Ba2MnB2O6 [C2/m], spins alternating (110) planes; vdW-DF-cx (remark: doubtful: it includes the strain energy of another functional's geometry); energy relative to the FM-initialized state -16.67 meV per Mn atom
IrCo₂Ni₈ [C2/m, No. 12], uniaxial strain ∥ [010]: -2%; PET-OMat-S (machine-learned potential); cell volume per atom 11.1 A^3/atom
Ru₂Co₄Cu [R3m, No. 160]; MACE-MPA-0 (machine-learned potential); elastic modulus C44 88.80 GPa; Poisson's ratio (Voigt–Reuss–Hill average) 0.287; longitudinal sound velocity v_l (polycrystalline) 5.978 km/s; transverse wave speed c_T in a polycrystalline solid 3.267 km/s; elastic Debye temperature θ_D 471.9 K
ZnB₂GeN₄ [I-42m, No. 121]; GGA-PBEsol; elastic modulus C33 506.7 GPa; elastic modulus C44 217.2 GPa; Poisson's ratio (Voigt–Reuss–Hill average) 0.226; longitudinal sound velocity v_l (polycrystalline) 9.665 km/s; transverse wave speed c_T in a polycrystalline solid 5.750 km/s; elastic Debye temperature θ_D 936.6 K
Lu₃NiAl₃Ge₂ [P-62m, No. 189]; GGA-PBEsol; reflectance R at λ = 589 nm 50.99 %; refractive index at 589 nm 4.043; optical extinction coefficient at a wavelength of 589 nm 2.750; refractive index at 193 nm 1.166; optical extinction coefficient at a wavelength of 193 nm 2.245
GaAl₄BP₆ [P3m1, No. 156]; HSEsol; cell volume per atom 18.7 A^3/atom
Ba₂LaCoO₆ [Fm-3m, No. 225]; vdW-DF-cx; density of states within about 0.2 eV of the Fermi energy 0.543 states/eV per atom; degree of spin polarisation around E_F -99.00 %; maximum site-projected spin moment 1.295 Bohr magnetons
Co₅Cu₃ [R-3m, No. 166], +1.5% (0001) biaxial strain; r²SCAN; magnetic moment per atom 1.14 μB/atom